Compound; Space group; System; Functional; Remark; Maximum host-atom displacement [Å]
Sn₆GeSi₅; P3m1, trigonal; neutral interstitial F, 36-atom cell; r2SCAN; -; 0.086
SrSnF6; P312; neutral Li interstitial, 24-atom cell; r2SCAN; -; 0.252
La₂Rh₃Ge (lanthanum rhodium germanide); R3̄m, rhombohedral; neutral interstitial B, 24-atom cell; r2SCAN; -; 0.644
Nb2Ni2GeSi; P4mm; neutral He interstitial, 24-atom cell; r2SCAN; -; 0.132
Cd7ZnS5Se3; P3m1; neutral Cd interstitial, 48-atom cell; r2SCAN; -; 0.191
La₂AsTe; P4/mmm, tetragonal; neutral Te interstitial, 32-atom cell; r2SCAN; -; 2.714
Ga₆PAs₂Sb₃; P3m1, trigonal; neutral interstitial H, 36-atom cell; r2SCAN; -; 0.480
ZrSnS₄ (zirconium tin sulfide); C2/m, monoclinic; neutral Sn interstitial, 36-atom cell; r²SCAN+D3(BJ); -; 0.599
W₆PCl₁₇; Imm2, orthorhombic; neutral Cl interstitial, 24-atom cell; r²SCAN+D3(BJ); -; 1.832
thallium trichlorostannate; P1̄, triclinic; neutral interstitial Kr, 30-atom cell; r²SCAN+rVV10; -; 1.768
MnCr₂Se₄ (manganese chromium selenide); P1̄, triclinic; neutral Se interstitial, 28-atom cell; PBEsol; -; 2.700
Hf₆BGe₂; P31m, trigonal; neutral vacant Hf site (14-fold site), 27-atom cell; r2SCAN; -; 0.101
Ag3MnP2O8; P-1; neutral O interstitial, 42-atom cell; HSE06; -; 0.401
gallium sesquioxide; P6₃/mmc, hexagonal; neutral interstitial F, 40-atom cell; HSE06; -; 0.369
Sr₄Bi₂Sb (strontium bismuth antimonide); I4̄2d, tetragonal; neutral Sr interstitial, 28-atom cell; r2SCAN; -; 0.412
cupric sulfate; Pnma, orthorhombic; neutral Cu interstitial, 48-atom cell; r2SCAN; not the ground state; 0.190
Ga₃AlAs₂Sb₂; P1, triclinic; neutral interstitial H, 32-atom cell; r2SCAN; -; 0.505
SrRuIrO₆ (strontium ruthenium iridium oxide); P312, trigonal; neutral interstitial Kr, 27-atom cell; r2SCAN; doubtful; 0.524
La4Ge3; I-43d; neutral H interstitial, 28-atom cell; r2SCAN; -; 0.147
La₂ZnGa₂ intermetallic; C2/m, monoclinic; neutral Ga interstitial, 30-atom cell; r2SCAN; -; 0.517
CaAgZnSi₂ (calcium silver zinc silicide); I4̄m2, tetragonal; neutral Ag interstitial, 25-atom cell; r2SCAN; -; 0.498
Sc8SnSb5; I-4; neutral N interstitial, 28-atom cell; r2SCAN; -; 0.381
Nb₂AsP; Pc, monoclinic; neutral interstitial F, 32-atom cell; PBEsol; -; 0.179
Y3Zn; P4/mmm; neutral O interstitial, 32-atom cell; r2SCAN; -; 0.219
Ba2Ca4Bi3F2; I4/mmm; neutral H interstitial, 33-atom cell; r2SCAN; -; 0.173
Hf₅TiC₆ (hafnium titanium carbide); P3̄m1, trigonal; neutral interstitial B, 36-atom cell; r2SCAN; -; 0.273
HgCoC₄N₄S₄; C2, monoclinic; neutral interstitial H, 28-atom cell; r2SCAN; -; 0.614
Mg₄Pt₂Ag intermetallic; R3̄m, rhombohedral; neutral Ag interstitial, 28-atom cell; r2SCAN; -; 0.212
FeSeS; P2₁3, cubic; neutral interstitial H, 24-atom cell; r2SCAN; -; 0.079
Ca₂AuZn₄Si₃ (calcium gold zinc silicide); P4̄m2, tetragonal; neutral Au interstitial, 30-atom cell; r2SCAN; -; 2.894
Co₃Ga₂Al intermetallic; P4/mmm, tetragonal; neutral interstitial N, 24-atom cell; PBEsol; -; 0.289
Sr2AgCu3P4; P-4m2; neutral Ag interstitial, 30-atom cell; r2SCAN; -; 2.545